DFT results

LaYS$_{2}$ in R-3m, no. 166
functional: DFT (PBEsol)
phonon-limited resistivity at 300 K along the best direction: 14.56 μΩ cm
ratio of the highest to the lowest resistivity by direction: 1.07
resistivity at 300 K of a square wire 8 nm wide: 28.6 μΩ cm

La$_{2}$ZnGaI in P-6m2, no. 187
functional: DFT (PBEsol)
phonon-limited resistivity at 300 K along the best direction: 92.00 μΩ cm
ratio of the highest to the lowest resistivity by direction: 1.69
resistivity at 300 K of a square wire 8 nm wide: 105.6 μΩ cm

HfZrAu in I4mm, no. 107
functional: DFT (PBEsol)
phonon-limited resistivity at 300 K along the best direction: 26.71 μΩ cm
ratio of the highest to the lowest resistivity by direction: 1.11
phonon-limited resistivity at 77 K by Ziman's formula: 6.31 μΩ cm
rise of the phonon-limited resistivity with temperature at 300 K: 0.34 % per K
Drude lifetime of the electrons at 300 K: 12.4 fs
plasma energy in PBEsol: 3.71 eV

ThGeSe in I4/mmm, no. 139
functional: DFT (PBEsol)
phonon-limited resistivity at 300 K along the best direction: 20.70 μΩ cm
ratio of the highest to the lowest resistivity by direction: 4.50
phonon-limited resistivity at 77 K by Ziman's formula: 5.79 μΩ cm
rise of the phonon-limited resistivity with temperature at 300 K: 0.34 % per K
Drude lifetime of the electrons at 300 K: 10.7 fs
plasma energy in PBEsol: 4.04 eV